At the r²SCAN level, Ag1 In5 (No. 123) shows an out-of-plane (c-axis) ρλ product of 8.841 10⁻¹⁶ Ω m².
According to r²SCAN, As2 In5 N3 (No. 166) has a DOS within ~0.2 eV of EF of 0.246 states/eV per atom.
According to PBEsol, Al1 As4 B1 In2 (No. 38) ((001) biaxial strain, ε = +0.75%) (remark: without LO-TO splitting) has a highest optical phonon frequency at Γ of 524 cm⁻¹.
At the HSE06 level, Fe1 Nb3 Rh2 (No. 123) (remark: doubtful) shows a C11 of 209.4 GPa, a C12 of 118.5 GPa, a C13 of 160.5 GPa, a C33 of 270.8 GPa and a C44 of -60.75 GPa.
According to PET-OMat-S (machine-learned potential), ordered NaMgAs0.5Sb0.5 (No. 99) has a frequency of the lowest Γ-point optical mode (negative values denote imaginary frequencies) of 69.27 cm⁻¹.
At the PBEsol+U level, Hf2 O1 Ti2 (No. 123) (+2% strain along [110], no Poisson relaxation) shows a DOS within ~0.2 eV of EF of 0.721 states/eV per atom, a ΔE vs. the undeformed cell of 4.910 meV atom⁻¹ and a stress along the uniaxial loading direction (positive for tension) of 4.925 GPa.
According to PET-MAD-S 1.6+D3(BJ) (machine-learned potential), H1 Mg1 P1 Ra1 (No. 156) ((0001) biaxial strain, ε = +0.5%) has a frequency of the lowest Γ-point optical mode (negative values denote imaginary frequencies) of 107.4 cm⁻¹.
According to HSEsol, Ge1 Ni1 O3 (No. 148) has a compression modulus of 233 GPa.
According to PET-OMat-S (machine-learned potential), ordered MgS0.2Se0.8 (No. 71) (+3.6% [010] uniaxial strain) has a cell volume per atom of 20.7 Å³ per atom.
At the mBJ level, Al3 As1 P2 (No. 115) shows a calculated E_gap of 2.12 eV.
At the LDA level, H1 K1 Na1 Sb1 (No. 156) (remark: doubtful) shows a mean clamped-ion dielectric constant of 6.248 and an orientationally averaged refractive index in the long-wavelength limit of 2.500.
According to PBEsol, ordered Ga0.25Al0.75Sb0.25As0.75 (No. 160) has a C13 of 34.04 GPa, a C33 of 130.3 GPa, a C44 of 32.46 GPa, a Poisson's ratio νH in the Hill approximation of 0.263, an empirically predicted hardness HV of 5.616 GPa and a vL (polycrystal) of 5.213 km s⁻¹.
According to PBEsol, ordered In0.5Al0.5Sb (No. 115) ((001) biaxial strain, ε = +0.8%) has a cell volume per atom of 32.1 Å³ per atom.
According to r2SCAN+D3(BJ)+SOC, Pt4 Ru2 Sc1 Zr5 (No. 107) has a cell volume per atom of 17.8 Å³ per atom.
At the HSE06+BSE level, MnAlF5 (Immm) (+2.4% biaxial strain in the (100) plane, other dimensions held) shows a binding energy Eb of the lowest-energy direct exciton of 2.442 eV and a RI at 589 nm (incl. excitons) of 1.399.
At the PBEsol level, Au1 In2 Pd1 (No. 123) shows a compression modulus of 114 GPa.
At the HSE06 level, ordered Mg0.2Hg0.2Zn0.6S (No. 160) shows a calculated smallest direct gap of 2.013 eV.
At the r2SCAN+rVV10 level, Mn1 O6 Sn1 Sr2 (No. 87) ((001) biaxial strain, ε = +2.4%) shows a cell volume per atom of 12.4 Å³ per atom.
According to PBEsol+SOC, Al1 Zr1 (No. 129) has a DOS within ~0.2 eV of EF of 0.875 states/eV per atom and an average electron speed at the Fermi level of 3.622 10⁵ m/s.
According to PBEsol, Ni5 V1 (No. 12) (+1% [001] uniaxial strain) has a frequency of the lowest Γ-point optical mode (negative values denote imaginary frequencies) of 183.3 cm⁻¹.
At the MACE-MPA-0 (machine-learned potential) level, TaAs (I41md) (+3% shear strain between [001] and [110]) shows a frequency of the lowest Γ-point optical mode (negative values denote imaginary frequencies) of 110.9 cm⁻¹.
According to SevenNet-0 (machine-learned potential), Al1 Cu1 Ga2 Ir2 Ti3 (No. 38) has a Voigt–Reuss–Hill shear modulus of 27.62 GPa, a Young's modulus E in the Hill approximation of 77.37 GPa, a Poisson's ratio νH in the Hill approximation of 0.401, a vL (polycrystal) of 4.221 km s⁻¹, a polycrystalline shear wave velocity of 1.718 km s⁻¹ and an elastic Debye temperature θD of 235.1 K.
According to HSE06, Ba1 Cd1 Mg1 Pd1 (No. 160) has an enthalpy of formation of -0.50 eV atom⁻¹.
At the r²SCAN level, OsAlO4 (P21/c) shows a DOS within ~0.4 eV of EF of 0.358 states/eV per atom, a degree of spin polarisation around EF of -23.49 % and a max. atomic spin moment ms of 0.587 μB.